Calculated properties

scalar-relativistic PBE0 gives the scandium–chromium neutral-atom pair in isolation (lowest-lying state found, classical elastic scattering, repulsive part of the interaction, vs. relative kinetic energy) (remark: not checked against measurements) a momentum-transfer cross section (at 100 eV) of 2.98 Å², a momentum-transfer cross section (at 300 eV) of 1.81 Å², a momentum-transfer cross section (at 1000 eV) of 0.973 Å² and a momentum-transfer cross section (at 3000 eV) of 0.467 Å².
scalar-relativistic CCSD(T) gives the neon–indium neutral-atom pair in isolation (lowest-lying state found, classical elastic scattering, repulsive part of the interaction, vs. relative kinetic energy) (remark: not checked against measurements) a momentum-transfer cross section (at 100 eV) of 3.46 Å², a momentum-transfer cross section (at 300 eV) of 2.03 Å², a momentum-transfer cross section (at 1000 eV) of 0.994 Å² and a momentum-transfer cross section (at 3000 eV) of 0.466 Å².
scalar-relativistic CCSD(T) gives an isolated pair of neutral Rb and La atoms (lowest electronic state found, classical scattering by the repulsive part of the potential, by centre-of-mass energy) (remark: not checked against measurements; a point of its curve is missing) a momentum-transfer cross section (at 1000 eV) of 1.89 Å² and a momentum-transfer cross section (at 3000 eV) of 0.996 Å².
scalar-relativistic ωB97M-V gives the neon–technetium neutral-atom pair in isolation (lowest-lying state found, classical elastic scattering, repulsive part of the interaction, vs. relative kinetic energy) (remark: not checked against measurements) a momentum-transfer cross section (at 100 eV) of 3.12 Å², a momentum-transfer cross section (at 300 eV) of 1.78 Å², a momentum-transfer cross section (at 1000 eV) of 0.908 Å² and a momentum-transfer cross section (at 3000 eV) of 0.424 Å².
scalar-relativistic LDA gives an isolated pair of neutral Cl and Zn atoms (lowest electronic state found, classical scattering by the repulsive part of the potential, by centre-of-mass energy) (remark: not checked against measurements) a momentum-transfer cross section (at 100 eV) of 3.15 Å², a momentum-transfer cross section (at 300 eV) of 1.86 Å², a momentum-transfer cross section (at 1000 eV) of 0.981 Å² and a momentum-transfer cross section (at 3000 eV) of 0.469 Å².
scalar-relativistic Hartree-Fock predicts that an isolated pair of neutral Be and Ag atoms (lowest electronic state found, classical scattering by the repulsive part of the potential, by centre-of-mass energy) (remark: not checked against measurements) has a momentum-transfer cross section (at 100 eV) of 2.29 Å², a momentum-transfer cross section (at 300 eV) of 1.27 Å², a momentum-transfer cross section (at 1000 eV) of 0.555 Å² and a momentum-transfer cross section (at 3000 eV) of 0.234 Å².
scalar-relativistic Hartree-Fock gives the potassium–strontium neutral-atom pair in isolation (lowest-lying state found, classical elastic scattering, repulsive part of the interaction, vs. relative kinetic energy) (remark: not checked against measurements) a momentum-transfer cross section (at 100 eV) of 4.72 Å², a momentum-transfer cross section (at 300 eV) of 2.63 Å², a momentum-transfer cross section (at 1000 eV) of 1.25 Å² and a momentum-transfer cross section (at 3000 eV) of 0.593 Å².
scalar-relativistic CCSD(T) gives the hafnium–platinum neutral-atom pair in isolation (lowest-lying state found, classical elastic scattering, repulsive part of the interaction, vs. relative kinetic energy) (remark: not checked against measurements) a momentum-transfer cross section (at 100 eV) of 5.16 Å² and a momentum-transfer cross section (at 300 eV) of 3.53 Å².
scalar-relativistic MP2 gives the antimony–hafnium neutral-atom pair in isolation (lowest-lying state found, classical elastic scattering, repulsive part of the interaction, vs. relative kinetic energy) (remark: not checked against measurements) a momentum-transfer cross section (at 100 eV) of 5.60 Å².
scalar-relativistic CCSD(T) predicts that the oxygen–technetium neutral-atom pair in isolation (lowest-lying state found, classical elastic scattering, repulsive part of the interaction, vs. relative kinetic energy) (remark: not checked against measurements) has a momentum-transfer cross section (at 100 eV) of 2.45 Å², a momentum-transfer cross section (at 300 eV) of 1.55 Å² and a momentum-transfer cross section (at 1000 eV) of 0.803 Å².
scalar-relativistic CCSD(T) predicts that the krypton–osmium neutral-atom pair in isolation (lowest-lying state found, classical elastic scattering, repulsive part of the interaction, vs. relative kinetic energy) (remark: not checked against measurements; less sure, as one determinant describes the pair poorly) has a momentum-transfer cross section (at 100 eV) of 5.00 Å², a momentum-transfer cross section (at 300 eV) of 3.24 Å², a momentum-transfer cross section (at 1000 eV) of 1.83 Å² and a momentum-transfer cross section (at 3000 eV) of 1.01 Å².
scalar-relativistic LDA gives the rubidium–lead neutral-atom pair in isolation (lowest-lying state found, classical elastic scattering, repulsive part of the interaction, vs. relative kinetic energy) (remark: not checked against measurements) a momentum-transfer cross section (at 100 eV) of 5.67 Å², a momentum-transfer cross section (at 300 eV) of 3.56 Å², a momentum-transfer cross section (at 1000 eV) of 2.01 Å² and a momentum-transfer cross section (at 3000 eV) of 1.10 Å².
scalar-relativistic PBE0 gives the gallium–indium neutral-atom pair in isolation (lowest-lying state found, classical elastic scattering, repulsive part of the interaction, vs. relative kinetic energy) (remark: not checked against measurements) a momentum-transfer cross section (at 100 eV) of 4.47 Å², a momentum-transfer cross section (at 300 eV) of 2.89 Å², a momentum-transfer cross section (at 1000 eV) of 1.57 Å² and a momentum-transfer cross section (at 3000 eV) of 0.829 Å².
scalar-relativistic LDA gives an isolated pair of neutral F and Ir atoms (lowest electronic state found, classical scattering by the repulsive part of the potential, by centre-of-mass energy) (remark: not checked against measurements) a momentum-transfer cross section (at 100 eV) of 2.96 Å², a momentum-transfer cross section (at 300 eV) of 1.86 Å², a momentum-transfer cross section (at 1000 eV) of 0.998 Å² and a momentum-transfer cross section (at 3000 eV) of 0.495 Å².
scalar-relativistic MP2 predicts that the cadmium–mercury neutral-atom pair in isolation (lowest-lying state found, classical elastic scattering, repulsive part of the interaction, vs. relative kinetic energy) (remark: not checked against measurements) has a momentum-transfer cross section (at 100 eV) of 5.87 Å² and a momentum-transfer cross section (at 300 eV) of 3.82 Å².
scalar-relativistic ωB97M-V predicts that the carbon–rubidium neutral-atom pair in isolation (lowest-lying state found, classical elastic scattering, repulsive part of the interaction, vs. relative kinetic energy) (remark: not checked against measurements) has a momentum-transfer cross section (at 100 eV) of 2.59 Å², a momentum-transfer cross section (at 300 eV) of 1.45 Å², a momentum-transfer cross section (at 1000 eV) of 0.645 Å² and a momentum-transfer cross section (at 3000 eV) of 0.274 Å².